Simulation summary

tantalum tin sulfide TaSnS₂ in P6₃/mmc
functional: r2SCAN
density of states within about 0.2 eV of the Fermi level: 0.274 states/eV per atom

ScGaO3 in P63/mmc, -2% uniaxial strain along [0001]
functional: PBEsol
mean transverse strain: 0.666 %

Cu3Au-type TiPt₃, -1.2% biaxial strain in the (001) plane
functional: AM05
remark: doubtful: the differences between the cells may be largely numerical noise or rounding; without LO-TO splitting
top optical phonon: 194 cm-1

intermetallic CoAgSn₂ in Pmn2₁
functional: PBE
volume: 20.0 Å³/atom

pyrite-type RuS₂ in Pa3̄
functional: r2SCAN
remark: without LO-TO splitting
top optical phonon: 430 cm-1

palladium nickel silicide PdNiSi in Amm2
functional: PBEsol
energy of formation: -0.63 eV/atom

intermetallic RuCuAl₄ in P4/nmm
functional: PW91
volume: 16.6 Å³/atom

ordered BaZrS₀.₅Se₂.₅ in Amm2
functional: SevenNet-l3i5 (machine-learned potential)
remark: without LO-TO splitting
top optical phonon: 332 cm-1

rhombohedral CsGeCl₃ in R3m, +1.5% uniaxial strain along [1-100]
functional: PBE
volume: 33.8 Å³/atom

ordered AlP₀.₂₅As₀.₅Sb₀.₂₅ in Pmm2, +1% biaxial strain in the (001) plane
functional: HSE06@PBE
computed smallest direct gap: 1.437 eV

Al₃NP₂ in I4̄m2
functional: PW91
elastic constant C13: 75.83 GPa
elastic constant C33: 130.2 GPa
elastic constant C44: 68.22 GPa
Poisson's ratio (Hill average): 0.265
Vickers hardness (empirical estimate): 8.408 GPa
longitudinal speed of sound in a polycrystal: 8.272 km/s

ordered CoGe₀.₅Si₀.₅ in P2₁/m
functional: MACE-MPA-0 (machine-learned potential)
volume: 12.4 Å³/atom